First-principles data

[HSE06] zinc-blende InSb (space group F-43m), interstitial H: transition level above valence band (+1/0) = 0.36 eV, transition level below conduction band (+1/0) = 0.00 eV
[r²SCAN+rVV10] Mg2CdZn2Se5 (space group Imm2), (152) surface, Mg2CdZn2Se5 termination above Mg2CdZn2Se5: mean surface energy = 0.56 J/m², mean tensile surface stress averaged over directions = 0.2 N/m